Formula & Space group & System & Functional & Minimum optical phonon frequency ω$_{min}$ at the Γ point (imaginary modes negative) [cm⁻¹] \\
\hline
Al$_2$As$_3$In$_3$P$_2$ & Imm2 & sheared by +1.5% between the [100] and [001] axes & MACE-MPA-0 (machine-learned potential) & 50.40 \\